DFT results

B2GP-PLYP-D3(BJ)//ωB97X-D3(BJ) gives the gas-phase dissociation iPr-amd → CH3CNCH(CH3)2 + NiPr (parent molecule: the neutral radical of the N,N'-diisopropylacetamidinato ligand) (remark: not checked against measurements) a bond dissociation energy at 0 K of 3.32 eV.
ωB97M-V//ωB97X-D3(BJ) predicts that the unimolecular decomposition of InH$_{2}$(OH$_{2}$)(g) to InH(OH$_{2}$)(g) and H(g) (remark: not checked against measurements) has a bond dissociation energy at 0 K of 1.54 eV.
ωB97M-V//ωB97X-D3(BJ) gives the unimolecular decomposition of FeI$_{2}$(CO)$_{2}$(g) to FeI(CO)$_{2}$(g) and I(g) (remark: not checked against measurements; a ground state's spin is unsure) a bond dissociation energy at 0 K of 2.03 eV.
PBE0-D3(BJ)//ωB97X-D3(BJ) predicts that the gas-phase dissociation InMe(OEt) → In(OEt) + CH3 (remark: not checked against measurements) has a bond dissociation energy at 0 K of 0.67 eV.
CCSD(T)//ωB97X-D3(BJ) gives the gas-phase dissociation Si(OMe) → Si + OCH3 (remark: not checked against measurements) a bond dissociation energy at 0 K of 4.55 eV.
CCSD(T)//ωB97X-D3(BJ) gives the unimolecular decomposition of CoCl$_{2}$(C$_{2}$H$_{4}$)(g) to CoCl(C$_{2}$H$_{4}$)(g) and Cl(g) (remark: not checked against measurements) a bond dissociation energy at 0 K of 2.96 eV.
r2SCAN-D4//ωB97X-D3(BJ) predicts that the gas-phase dissociation AlMe2Ph → AlMePh + CH3 (remark: not checked against measurements) has a bond dissociation energy at 0 K of 3.30 eV.
PBE0-D3(BJ)//ωB97X-D3(BJ) gives the unimolecular gas-phase decomposition of FeH(CO) to FeH + CO (remark: not checked against measurements) a bond dissociation energy at 0 K of 1.60 eV.
PBE0-D3(BJ)//ωB97X-D3(BJ) gives the unimolecular decomposition of BHBr$_{2}$(g) to BHBr(g) and Br(g) (remark: not checked against measurements) a bond dissociation energy at 0 K of 4.38 eV.
ωB97M-V//ωB97X-D3(BJ) gives the unimolecular decomposition of BCl$_{2}$(PH$_{3}$)(g) to BCl(PH$_{3}$)(g) and Cl(g) (remark: not checked against measurements; a ground state's spin is unsure; a ligand is only loosely held, with no true bond) a bond dissociation energy at 0 K of 4.20 eV.
r2SCAN-D4//ωB97X-D3(BJ) gives the gas-phase dissociation Te(OH)(OMe) → Te(OMe) + OH (remark: not checked against measurements) a bond dissociation energy at 0 K of 2.76 eV.
PBE0-D3(BJ)//ωB97X-D3(BJ) predicts that the unimolecular gas-phase decomposition of GeCl$_{3}$(NiPr$_{2}$) to GeCl$_{3}$ + NiPr$_{2}$ (remark: not checked against measurements) has a bond dissociation energy at 0 K of 2.87 eV.
CCSD(T)//ωB97X-D3(BJ) gives the gas-phase dissociation SiMe(NCO) → SiMe + NCO (remark: not checked against measurements) a bond dissociation energy at 0 K of 4.82 eV.
CCSD(T)//ωB97X-D3(BJ) predicts that the unimolecular decomposition of GaH(NH$_{3}$)(g) to Ga(NH$_{3}$)(g) and H(g) (remark: not checked against measurements) has a bond dissociation energy at 0 K of 2.85 eV.
ωB97M-V//ωB97X-D3(BJ) predicts that the gas-phase dissociation SbH2(vinyl) → SbH2 + C2H3 (remark: not checked against measurements) has a bond dissociation energy at 0 K of 2.72 eV.
ωB97M-V//ωB97X-D3(BJ) predicts that the gas-phase dissociation 1-C6H12 → CH3CH2CHCH2CHCH2 + H (parent molecule: 1-hexene) (remark: not checked against measurements) has a bond dissociation energy at 0 K of 4.20 eV.
ωB97M-V//ωB97X-D3(BJ) gives the unimolecular gas-phase decomposition of IrI(CO)$_{2}$ to IrI(CO) + CO (remark: not checked against measurements; unsure, as CCSD(T) disagrees; includes a large, rough spin-orbit shift; a ground state's spin is unsure) a bond dissociation energy at 0 K of 2.19 eV.
ωB97M-V//ωB97X-D3(BJ) gives the gas-phase dissociation BMe2(OtBu) → BMe(OtBu) + CH3 (remark: not checked against measurements) a bond dissociation energy at 0 K of 4.32 eV.
ωB97M-V//ωB97X-D3(BJ) gives the gas-phase dissociation BMe2(OSiH3) → BMe2 + SiH3O (remark: not checked against measurements) a bond dissociation energy at 0 K of 6.45 eV.
CCSD(T)//ωB97X-D3(BJ) predicts that the unimolecular decomposition of AlBrI(g) to AlBr(g) and I(g) (remark: not checked against measurements) has a bond dissociation energy at 0 K of 1.51 eV.
ωB97M-V//ωB97X-D3(BJ) gives the gas-phase dissociation InHEt → InEt + H (remark: not checked against measurements) a bond dissociation energy at 0 K of 1.47 eV.
B2GP-PLYP-D3(BJ)//ωB97X-D3(BJ) gives the gas-phase dissociation SiMe3(OAc) → SiMe2(OAc) + CH3 (remark: not checked against measurements) a bond dissociation energy at 0 K of 3.89 eV.
ωB97M-V//ωB97X-D3(BJ) predicts that the gas-phase dissociation HfCl3I → HfCl2I + Cl (remark: not checked against measurements) has a bond dissociation energy at 0 K of 5.21 eV.
ωB97M-V//ωB97X-D3(BJ) gives the gas-phase dissociation GaH2(NHtBu) → GaH(NHtBu) + H (remark: not checked against measurements) a bond dissociation energy at 0 K of 3.46 eV.
ωB97M-V//ωB97X-D3(BJ) predicts that the gas-phase dissociation PH2Br → PH2 + Br (remark: not checked against measurements) has a bond dissociation energy at 0 K of 2.71 eV.
CCSD(T)//ωB97X-D3(BJ) gives the gas-phase dissociation YCl2(OMe) → YCl2 + OCH3 (remark: not checked against measurements) a bond dissociation energy at 0 K of 5.16 eV.
B2GP-PLYP-D3(BJ)//ωB97X-D3(BJ) gives the gas-phase dissociation TaPhF4 → TaF4 + Ph (remark: not checked against measurements) a bond dissociation energy at 0 K of 3.68 eV.
r2SCAN-D4//ωB97X-D3(BJ) gives the splitting of CBr(g) into atomic carbon and atomic bromine (remark: not checked against measurements) a bond dissociation energy at 0 K of 3.59 eV.
PBE0-D3(BJ)//ωB97X-D3(BJ) gives the unimolecular gas-phase decomposition of Ru(CO)(PH$_{3}$) to Ru(PH$_{3}$) + CO (remark: not checked against measurements; a ground state's spin is unsure; a species has a lower, rearranged form) a bond dissociation energy at 0 K of 2.39 eV.
r2SCAN-D4//ωB97X-D3(BJ) predicts that the gas-phase dissociation SiH3(iPr-amd) → SiH3 + iPr-amd (iPr-amd: N,N'-diisopropylacetamidinato) (remark: not checked against measurements) has a bond dissociation energy at 0 K of 3.53 eV.
ωB97M-V//ωB97X-D3(BJ) predicts that the gas-phase dissociation SnH2(NMe2) → SnH(NMe2) + H (remark: not checked against measurements) has a bond dissociation energy at 0 K of 1.49 eV.
CCSD(T)//ωB97X-D3(BJ) predicts that the unimolecular gas-phase decomposition of MnH(CO)$_{3}$ to MnH(CO)$_{2}$ + CO (remark: not checked against measurements; some of this molecule's thresholds have a large triples correction; a ground state's spin is unsure; spin-contaminated) has a bond dissociation energy at 0 K of 1.05 eV.